Simulation summary

Within DFT (LDA), WHfS4 (space group P21/m) (at 6 GPa) is found to have a density of states within about 0.4 eV of the Fermi level of 0.264 states/eV per atom. Within DFT (LDA), alpha-CsPbI3 (space group Pm-3m) (at 1 GPa) (remark: without LO-TO splitting) is found to have a top optical phonon of 118 cm-1.